DFT results

compound & symmetry & case & functional & remark & result \\
\hline
Hg$_{2}$CdS$_{3}$(100) surface & I-4m2, tetragonal & 6.2 Å film & HISS+SOC & - & E$_{vac}$ − E$_{VBM}$ 6.44 eV \\
AuLa$_{2}$LiO$_{2}$Te$_{2}$ & P-4m2, tetragonal & neutral lanthanum-on-gold antisite defect, 32-atom cell, from the pure elements & PBEsol & - & formation energy -0.06 eV \\
ScMn2Al4 & I4/mmm & - & HSE06 & - & net magnetic moment μ 0.75 μB per atom \\
Sr2Au3Al6 & P31m & Ca substituting for Sr, 1 in 6 & PBEsol & - & energy of substitution -0.07 eV \\
V$_{2}$Ti$_{2}$N & P4/mmm, tetragonal & - & HSE06 & - & cell volume per atom 12.9 Å³/atom \\
GaNi$_{2}$GeO$_{6}$ & R3, rhombohedral & neutral vacant oxygen site (site 1 of 2), 40-atom cell & r²SCAN & - & average DOS within approximately ±0.4 eV of the Fermi level 0.183 states/eV per atom; spin polarization near the Fermi level 80.27 %; net magnetic moment of the simulation cell (spin only) 12 μ_B; largest local spin magnetic moment μ$_{spin}$ 1.582 μ_B \\
Ti$_{2}$HfSe$_{6}$ & P-31m, trigonal & free-standing 2D crystal, 1 layer & HSE06+D3(BJ) & - & conduction band minimum below the vacuum level 5.11 eV \\
Zr$_{3}$Hf$_{3}$C$_{2}$N$_{4}$ & P3m1, trigonal & neutral vacant carbon site (next to 6 Zr), 36-atom cell, from the pure elements & vdW-DF3-opt1 & doubtful: it includes the strain energy of another functional's geometry & formation energy 1.73 eV \\
Co$_{4}$IrNb & F-43m, cubic & manganese atom occupying a cobalt lattice site, 1 in 16 & HSE06 & doubtful: the run may have ended in a false, metastable or unconverged electronic or spin state & average DOS within approximately ±0.4 eV of the Fermi level 0.198 states/eV per atom; spin polarization near the Fermi level -25.22 % \\
AlB2-type MgB2 & P6/mmm & Zn substituting for Mg, 1 in 24 & LDA & - & average DOS within approximately ±0.4 eV of the Fermi level 0.215 states/eV per atom \\
PtCo$_{2}$ & P-3m1, trigonal & copper atom occupying a platinum lattice site, 25% Cu & PBEsol & - & lattice parameter a 2.578 Å; unit cell dimension c 6.207 Å; average distance from the dopant site to its 12 nearest neighbors 2.598 Å; volumetric strain based on volume per atom -2.892 % \\
Y$_{4}$SiGeS$_{2}$(100) surface & I-4m2, tetragonal & 14.1 Å film & optB88-vdW & doubtful: it includes the strain energy of another functional's geometry & γ$_{surf}$ 0.94 J m-2 \\
Rb$_{2}$Sb$_{2}$SSe$_{3}$ & P1, triclinic & cesium atom occupying a rubidium lattice site (next to 1 S and 5 Se), 1 in 8 & HSE06 & - & energy of substitution -0.02 eV \\
VZnO$_{3}$ & Cmcm, orthorhombic & - & HSE06 & - & net magnetic moment μ 0.20 μB per atom \\
AuKS$_{3}$ & C2/c, monoclinic & neutral vacant sulfur site (4-fold site), 30-atom cell & r²SCAN+D3(BJ)-ATM & - & theoretical widest gap in the density of states around E$_{F}$ 1.636 eV; theoretical gap between the highest occupied and lowest unoccupied levels 1.636 eV \\
YTeBr & Pmmn, orthorhombic & free-standing 2D crystal, 1 layer & LDA & - & cleavage energy E$_{cl}$ 0.20 J m-2 \\